Calculated properties

Q: What does ωB97M-V//ωB97X-D3(BJ) give for gaseous CoCl2(NH3)⁻ (in loosely held pieces, anion of: amminedichlorocobalt)?
A: The ground-state spin multiplicity is 3.